Computed values

## barium lead nickel fluoride BaPbNiF6 [P3]
r²SCAN+U shifted to the HSE06 gap results
photon energy hν at the 1 per micron onset of direct absorption: 6.14 eV
calculated absorption onset relative to the band gap: 0.07 eV
photon energy hν at the 10 per micron onset of direct absorption: 6.82 eV
absorption coefficient at 589 nm from direct transitions: 0.00 per μm
photovoltaic efficiency limit of a 0.5 μm film from direct optical transitions: 0.0 %